DFT results

## Bi2O12Sb2Ti3 [R3, rhombohedral]
r²SCAN results
E_form: -2.2 eV/atom

## In2GeP2 [R3m]
r²SCAN results
E_form: -0.2 eV/atom

## KLiMnTe2 [I-4m2, tetragonal]
r²SCAN+rVV10 results
E_form: -1.0 eV/atom

## HgInNb4Ti2 [P4/mmm, tetragonal]
r²SCAN results
E_form: -0.1 eV/atom

## CoF3NiO [Cm, monoclinic]
r²SCAN+U results
E_form: -1.9 eV/atom

## Li4P2O7 (lithium diphosphate) [P-1, triclinic]
r²SCAN results
E_form: -2.5 eV/atom

## Zn2P2S6 (zinc phosphorus trisulfide) [C2/m, monoclinic]
r²SCAN+rVV10 results
E_form: -0.5 eV/atom

## C3Li2N6Zr [R-3c, rhombohedral]
r²SCAN results
E_form: -0.7 eV/atom

## LiICl4 [C2/c]
r²SCAN+D4 results
E_form: -0.9 eV/atom

## cubic perovskite potassium magnesium chloride
r²SCAN+rVV10 results
E_form: -2.3 eV/atom

## Sr19V12O49 [P3]
r²SCAN results
E_form: -3.1 eV/atom

## AgLaSb2 [P4/nmm, tetragonal]
PBEsol results
E_form: -0.8 eV/atom